We ran r²SCAN+rVV10 on Cs2TlInBr6 (P21/c) and found that its field gradient Vzz (In) is -0.38 ×10²¹ V/m², its field gradient's asymmetry (In) is 0.91, its quadrupole coupling size (In) is 7.15 MHz and its highest NQR line (In) is 1.11 MHz.
We ran r²SCAN on ScNiGa (C2/m) and found that its field gradient Vzz (Sc) is 1.40 ×10²¹ V/m², its field gradient's asymmetry (Sc) is 0.87, its quadrupole coupling size (Sc) is 7.46 MHz, its highest NQR line (Sc) is 1.47 MHz, its field gradient Vzz (Ni) is 4.28 ×10²¹ V/m² and its field gradient's asymmetry (Ni) is 0.15.
We ran r²SCAN on CaFeOSe (Pnma) and found that its field gradient Vzz (O) is 2.65 ×10²¹ V/m², its field gradient's asymmetry (O) is 0.48, its quadrupole coupling size (O) is 1.64 MHz, its highest NQR line (O) is 0.473 MHz, its field gradient Vzz (Se) is -4.06 ×10²¹ V/m² and its field gradient's asymmetry (Se) is 0.11.
We ran r²SCAN on Ti4SiN2S (P-6m2) and found that its field gradient Vzz (Si) is -7.70 ×10²¹ V/m², its field gradient's asymmetry (Si) is 0.00, its field gradient Vzz (N) is 0.04 ×10²¹ V/m², its field gradient Vzz (S) is 3.48 ×10²¹ V/m², its field gradient's asymmetry (S) is 0.00 and its quadrupole coupling size (S) is 5.85 MHz.
When SnV$_{4}$S$_{8}$ (F$\bar{4}$3m) is calculated with r²SCAN, the field gradient Vzz (Sn) is 0.073 ×10²¹ V/m², the field gradient's asymmetry (Sn) is 0.00, the field gradient Vzz (V) is -1.78 ×10²¹ V/m², the field gradient's asymmetry (V) is 0.81, the quadrupole coupling size (V) is 2.24 MHz and the highest NQR line (V) is 0.447 MHz.
When Sr$_{2}$NiAuAs$_{2}$ (P$\bar{6}$m2) is calculated with r²SCAN, the field gradient Vzz (Sr) is -1.73 ×10²¹ V/m², the field gradient's asymmetry (Sr) is 0.00, the quadrupole coupling size (Sr) is 12.8 MHz, the highest NQR line (Sr) is 2.13 MHz, the field gradient Vzz (Ni) is -1.31 ×10²¹ V/m² and the field gradient's asymmetry (Ni) is 0.00.
When Cs3Pb2I2Cl5 (I4/mmm) is calculated with r²SCAN+rVV10, the field gradient Vzz (Pb) is -9.01 ×10²¹ V/m², the field gradient's asymmetry (Pb) is 0.00, the field gradient Vzz (I) is 15.0 ×10²¹ V/m², the field gradient's asymmetry (I) is 0.00, the quadrupole coupling size (I) is 250 MHz and the highest NQR line (I) is 75.1 MHz.
When Tl2PdAs2Se6 (P-3) is calculated with r²SCAN+rVV10, the field gradient Vzz (Tl) is -3.94 ×10²¹ V/m², the field gradient's asymmetry (Tl) is 0.00, the field gradient Vzz (As) is -15.4 ×10²¹ V/m², the field gradient's asymmetry (As) is 0.00, the quadrupole coupling size (As) is 116 MHz and the highest NQR line (As) is 58.0 MHz.
We ran r²SCAN on SnMo$_{6}$Se$_{8}$ Chevrel phase and found that its field gradient Vzz (Sn) is -8.10 ×10²¹ V/m², its field gradient's asymmetry (Sn) is 0.00, its field gradient Vzz (Mo) is -2.66 ×10²¹ V/m², its field gradient's asymmetry (Mo) is 0.86, its quadrupole coupling size (Mo) is 1.42 MHz and its highest NQR line (Mo) is 0.383 MHz.
When Zr3Hg (Pm-3n) is calculated with r²SCAN, the field gradient Vzz (Zr) is 9.95 ×10²¹ V/m², the field gradient's asymmetry (Zr) is 0.00, the quadrupole coupling size (Zr) is 42.3 MHz, the highest NQR line (Zr) is 12.7 MHz and the field gradient Vzz (Hg) is 0.00 ×10²¹ V/m².
We ran r²SCAN+rVV10 on C$_{17}$H$_{16}$O$_{4}$S$_{2}$ (C2/c) and found that its field gradient Vzz (S) is 2.02 ×10²¹ V/m², its field gradient's asymmetry (S) is 0.82, its quadrupole coupling size (S) is 3.40 MHz and its highest NQR line (S) is 1.88 MHz.
When Ca$_{3}$Mg$_{12}$Rh$_{4}$ (P6$_{3}$/mmc) is calculated with r²SCAN, the field gradient Vzz (Ca) is 2.22 ×10²¹ V/m², the field gradient's asymmetry (Ca) is 0.08, the quadrupole coupling size (Ca) is 2.19 MHz and the highest NQR line (Ca) is 0.468 MHz.
We ran r²SCAN on Cu$_{2}$IrO$_{6}$ (Pnnm) and found that its field gradient Vzz (Cu) is -9.58 ×10²¹ V/m², its field gradient's asymmetry (Cu) is 0.00, its quadrupole coupling size (Cu) is 50.9 MHz and its highest NQR line (Cu) is 25.5 MHz.
When La4Co2Sn (Cc) is calculated with r²SCAN, the field gradient Vzz (Sn) is 6.26 ×10²¹ V/m² and the field gradient's asymmetry (Sn) is 0.35.
We ran r²SCAN on Ni$_{2}$PdCu$_{9}$ (P4/mmm) and found that its field gradient Vzz (Pd) is -0.28 ×10²¹ V/m², its field gradient's asymmetry (Pd) is 0.00, its quadrupole coupling size (Pd) is 4.40 MHz and its highest NQR line (Pd) is 1.32 MHz.
We ran r²SCAN on Sc$_{3}$RuSi$_{3}$ (Pnma) and found that its field gradient Vzz (Ru) is -1.78 ×10²¹ V/m², its field gradient's asymmetry (Ru) is 0.37, its quadrupole coupling size (Ru) is 19.8 MHz and its highest NQR line (Ru) is 5.80 MHz.